LDA predicts that cubic manganese monogermanide(001) [P2₁3] (slab thickness = 6.9 Å) has an electron work function of 4.57 eV.
PBEsol gives orthorhombic CoNiGeSi(010) [Pmc2₁] (slab thickness = 17.8 Å) an electron work function of 4.38 eV.
PBEsol gives FeB-type YNi(001) (slab thickness = 10.8 Å) an electron work function of 3.17 eV.
r2SCAN gives cubic Pt₃Hg(111) [Pm3̄m] (slab thickness = 9.3 Å) an electron work function of 5.16 eV.
PBE predicts that the (110) surface of HfPdBi [I4mm] (9.6 Å film) has an electron work function of 3.95 eV.
r2SCAN predicts that orthorhombic TiPtCuAl₃(010) [Amm2] (slab thickness = 7.4 Å) has an electron work function of 4.18 eV.
PBEsol gives Cu3Au-type La₃In(111) (slab thickness = 5.9 Å) an electron work function of 2.54 eV.
PBE gives Cu3Au-type Cu₃Pt(111) (slab thickness = 10.6 Å) (remark: doubtful: the k-mesh, or the interpolation on it, may be too coarse) an electron work function of 5.03 eV.
PBEsol gives the (11-20) surface of Zr2CSn MAX phase [P63/mmc] (5.0 Å film) an electron work function of 3.34 eV.
PBE gives monoclinic ordered W₀.₅Mo₀.₅Si₂(100) [C2/m] (slab thickness = 7.8 Å) an electron work function of 4.39 eV.
r²SCAN+SOC gives I substituting for S (next to 1 Nb, 1 Ta and 1 W) in a sheet of TaNbW2S8 (1 in 24) (remark: doubtful) an electron work function of 5.62 eV.
r2SCAN gives B substituting for P in a sheet of Ti2Te2P (25% B) an electron work function of 5.10 eV.
PBEsol predicts that tetragonal Co₂HfSi₂(100) [I4/mmm] (slab thickness = 7.4 Å) has an electron work function of 4.66 eV.
PBEsol predicts that hexagonal RhCo(112̄0) [P6̄m2] (slab thickness = 7.8 Å) has an electron work function of 4.51 eV.
LDA predicts that orthorhombic RhCuF₈(100) [Imm2] (slab thickness = 6.2 Å) has an electron work function of 8.87 eV.
PBEsol predicts that hexagonal Y₂Sc₂Si₃(112̄0) [P6̄m2] (slab thickness = 11.8 Å) has an electron work function of 3.78 eV.